At the r2SCAN+rVV10 level, the reaction AlMe2(OiPr) → AlMe(OiPr)* + Me* (dissociative adsorption) on clean Ir(111) (1.02 nm² cell) shows a R(Al-C) in the transition-state geometry, bond broken of 2.66 Å and a lower bound on the imaginary vibrational wavenumber of the transition state of 87 cm-1.
According to r2SCAN+rVV10, the reaction AlMe2(OiPr) → AlMe(OiPr)* + Me* (dissociative adsorption) on clean Mo(110) (1.12 nm² cell) (remark: the saddle covers only a later part of the step) has a R(Al-C) in the transition-state geometry, bond broken of 2.98 Å and a lower bound on the imaginary vibrational wavenumber of the transition state of 186 cm-1.
At the r2SCAN+rVV10 level, the reaction AlMe2(OiPr) → AlMe(OiPr)* + Me* (AlMe2(OiPr) = isopropoxodimethylaluminium) on clean TiN(100) (1.16 nm² cell) shows an Al–C separation at the saddle point for the bond that breaks of 3.45 Å and a lower bound on the magnitude of the imaginary vibrational frequency at the transition state of 187 cm-1.